DFT results

We ran PBE on the (11-21) surface of K-Au compound KAu5 (space group P6/mmm) and found that its surface energy is 0.61 J/m².
We ran r2SCAN on Nd2MgTiO6 (space group P21/m) and found that its density is 6.33 g/cm³ and its energy above competing phases is 19 meV/atom.
When Ba3Ta6Si4O26 (space group P-62m) is calculated with r2SCAN, the density is 6.15 g/cm³, the energy above competing phases is -29 meV/atom and the cohesive energy is 6.98 eV/atom.
We ran r2SCAN on hP16-WB3 (space group P63/mmc) and found that its net magnetic moment is 0.00 μB per atom.
We ran our DFT code (r2SCAN) on CdTe:As (50% ZnTe, [As] = 10^18.2 cm⁻³, growth temperature 600 °C, anion share 0.1) and found that its log10 of the holes per cm³ is 18.04, its acceptor level is 0.0482 eV, its log10 of the compensating charge per cm³ is 12.54 and its supersaturation is -0.516 eV.
When the Cu form of Al-substituted siliceous chabazite containing 0 Ge is calculated with our DFT code (PBE-D4), the binding of CO2 is 40.4 kJ/mol, the density is 1.60 g/cm³ and the largest sphere that passes is 3.2 Å.
We ran r2SCAN on the lead tin fluoride PbSnF6 (space group R-3) and found that its density is 6.78 g/cm³ and its cohesive energy is 4.10 eV/atom.
When ZnO, doped with 10^20.3 cm⁻³ Li, grown at 1300 °C with anion share 0.95 and 10^0 bar of hydrogen is calculated with HSE (33% exact exchange) with charged-cell correction (remark: hydrogen from H2 or its compound with the anion, whichever gives it the lower chemical potential), the acceptor level is 0.499 eV.
We ran r2SCAN+rVV10 on the thallium scandium sulfide TlScS2 (space group P3m1) and found that its net magnetic moment is 0.00 μB per atom.
We ran VASP (PBEsol) on GaAs containing 10^17.6 Zn atoms/cm³, grown at 500 °C and anion richness 1 (0 = anion-poor, 1 = anion-rich) and found that its log10 of the holes per cm³ is 17.55, its acceptor level is 0.0212 eV, its log10 of the compensating charge per cm³ is 14.28 and its supersaturation is -0.776 eV.
When the sodium barium thorium fluoride NaBaThF7 (space group P21/m) is calculated with LDA, the formation energy is -4.02 eV per atom.
When 3R-Ta2CS2 (space group R-3m) is calculated with r2SCAN+rVV10, the volume is 15.8 Å³ per atom.
We ran r2SCAN on Ce2AsN2 (space group I4/mmm) and found that its formation energy is -1.45 eV per atom.
When the (1 1 0) surface of scandium beryllium silicide ScBeSi (space group I41md) is calculated with r2SCAN, the work function is 4.11 eV.
We ran r2SCAN on the nickel antimonide Ni4Sb (space group C2/c) (remark: the magnetic order is undecided) and found that its largest atomic moment is 0.38 μB, its magnetisation is 0.00 T, its size of the spin polarisation at Fermi level is 0.0 % and its lead of parallel spins over the best other order is -1.5 meV per magnetic atom.
We ran r2SCAN on Ca3Zr2Ta2N8 (space group C2) and found that its formation energy is -1.58 eV per atom.